Crystal  Space group  Theory  Result
NbWB (niobium tungsten boride)  Cmcm  DFT (r2SCAN)  Nb 4d partial density of states at the Fermi level per eV per Nb atom 0.41; W 5d partial density of states at the Fermi level per eV per W atom 0.39; B 2p partial density of states at the Fermi level per eV per B atom 0.061
CsAlSbH  R3m  r2SCAN+rVV10  B<sub>0</sub> 29 GPa
Hf<sub>3</sub>Co<sub>4</sub>Zn intermetallic  R-3m  DFT (r2SCAN)  DOS at the Fermi level 0.33 per eV per atom
MnNi<sub>15</sub>Sb<sub>4</sub> (manganese nickel antimonide)  P4/mmm  DFT (r2SCAN)  avg. Bader charge (Mn) 0.70 e; avg. Bader charge (Ni) -0.13 e; avg. Bader charge (Sb) 0.31 e
LiTlCrO4  P63  r2SCAN + SOC  valence-band spin splitting 0.00 meV; CB spin splitting 0.00 meV; spin-splitting strength α in the conduction band 0.06 eV Å
C10H8CdCl2I2N2  P21/c  r2SCAN+rVV10  electric field gradient (EFG) V<sub>zz</sub> at nitrogen nuclei -7.18 ×10²¹ V/m²; electric field gradient asymmetry η at the nitrogen nucleus 0.24; magnitude of the N quadrupole coupling constant 3.55 MHz; highest-frequency N NQR line 2.87 MHz; electric field gradient (EFG) V<sub>zz</sub> at cadmium nuclei 3.97 ×10²¹ V/m²; electric field gradient asymmetry η at the cadmium nucleus 0.77
C<sub>20</sub>H<sub>12</sub>Br<sub>5</sub>I  P-1  r2SCAN+rVV10  average Bader volume per C atom 10.4 Å3; average Bader volume per H atom 6.6 Å3; average Bader volume per I atom 47.0 Å3; average Bader volume per Br atom 36.5 Å3
Sc<sub>3</sub>Ni<sub>8</sub>Sn intermetallic  P3m1  DFT (r2SCAN)  avg. Bader charge (Sc) 1.53 e; avg. Bader charge (Ni) -0.58 e; avg. Bader charge (Sn) 0.05 e
TaNbCS<sub>2</sub>  P3m1  hybrid DFT (HSE06)  theoretical band gap with SOC 0.00 eV
LaCu<sub>3</sub>Ge (lanthanum copper germanide)  Cmcm  DFT (r2SCAN)  ħω_p (intraband, unscreened) 3.61 eV; unscreened plasma energy (minimum over polarisation directions) 3.29 eV; position of the lowest plasmon resonance 13.72 eV; plasmonic figure of merit −ε′/ε″ at 633 nm 0.63; solar absorptance at zero transmittance 40 %; T<sub>vis</sub> of a 10 nm film 38 %
K<sub>2</sub>Al<sub>2</sub>As<sub>2</sub>O<sub>7</sub>  P-3m1  DFT (r2SCAN)  basal-plane hole effective mass 8.7 m₀; effective hole mass along the crystallographic c axis 3.4 m₀
Rb<sub>6</sub>UMo<sub>4</sub>O<sub>18</sub> (rubidium uranium molybdenum oxide)  C2/c  DFT (r2SCAN)  4d-projected electron count per Mo site in the occupied bands 3.5; occupied Mo 4d band centre relative to the VBM -3.22 eV; 2p-projected electron count per O site in the occupied bands 4.8; occupied O 2p band centre relative to the VBM -1.62 eV
MgAlF<sub>5</sub> (magnesium aluminum fluoride)  P2<sub>1</sub>2<sub>1</sub>2<sub>1</sub>  DFT (r2SCAN)  3p-projected electron count per Al site in the occupied bands 0.5; occupied Al 3p band centre relative to the VBM -3.24 eV; 2p-projected electron count per F site in the occupied bands 5.7; occupied F 2p band centre relative to the VBM -1.86 eV
C<sub>8</sub>H<sub>24</sub>O<sub>12</sub>Si<sub>8</sub>  R-3  hybrid DFT (HSE06)  theoretical direct band gap 7.44 eV; theoretical band gap with SOC 7.44 eV
RbAg<sub>3</sub>Te<sub>2</sub> (rubidium silver telluride)  C2/m  r2SCAN+rVV10  4p-projected electron count per Rb site in the occupied bands 6.0; occupied Rb 4p band centre relative to the VBM -11.74 eV; 4d-projected electron count per Ag site in the occupied bands 9.9; occupied Ag 4d band centre relative to the VBM -4.39 eV; 5s-projected electron count per Te site in the occupied bands 1.8; occupied Te 5s band centre relative to the VBM -11.29 eV
Cs<sub>2</sub>Ac<sub>2</sub>IrO<sub>7</sub> (cesium actinium iridium oxide)  R-3c  DFT (r2SCAN)  net spin moment 0.00 Bohr magnetons per atom
Ca<sub>4</sub>Pd<sub>3</sub>Cu intermetallic  Pmm2  DFT (r2SCAN)  stiffness matrix element C<sub>44</sub> 30.5 GPa; stiffness matrix element C<sub>55</sub> 22.0 GPa; stiffness matrix element C<sub>66</sub> 30.7 GPa
LaYPtAu intermetallic  Amm2  DFT (r2SCAN)  ħω_p (intraband, unscreened) 4.34 eV; unscreened plasma energy (minimum over polarisation directions) 3.40 eV; position of the lowest plasmon resonance 5.49 eV; plasmonic figure of merit −ε′/ε″ at 633 nm 0.27; solar absorptance at zero transmittance 43 %; T<sub>vis</sub> of a 10 nm film 43 %
YNiF<sub>6</sub> (yttrium nickel fluoride)  P-1  r2SCAN+U  electron band mass 4.30 m₀
BaPt2InSn  P4/nmm  DFT (r2SCAN)  avg. Bader charge (Ba) 1.32 e; avg. Bader charge (Pt) -1.20 e; avg. Bader charge (In) 0.57 e; avg. Bader charge (Sn) 0.50 e
Ba<sub>2</sub>AuGe (barium gold germanide)  P2<sub>1</sub>/m  DFT (r2SCAN)  plasma energy 2.25 eV; square root of the mean-square Fermi velocity 3.27 ×10⁵ m/s; ρλ 33.9 ×10⁻¹⁶ Ω m²; lowest free-carrier plasma energy 1.52 eV; maximum Drude plasma frequency 3.14 eV; figure of merit ρλ along the optimal transport axis 17.9 ×10⁻¹⁶ Ω m²
LiScTeS<sub>4</sub>  Imma  DFT (r2SCAN)  first-neighbor distance r(Li–S) 2.43 angstrom; first-neighbor distance r(Sc–S) 2.58 angstrom; first-neighbor distance r(Te–S) 2.64 angstrom
BaYCo<sub>2</sub>O<sub>5</sub> (barium yttrium cobalt oxide)  P1  r2SCAN+U  saturation magnetisation μ_0M_s 0.062 T; electron spin polarisation at ε<sub>F</sub> 1 %
FeRhI6  P-31m  r2SCAN+U+rVV10  first-neighbor distance r(Rh–I) 2.69 angstrom; first-neighbor distance r(Fe–I) 2.77 angstrom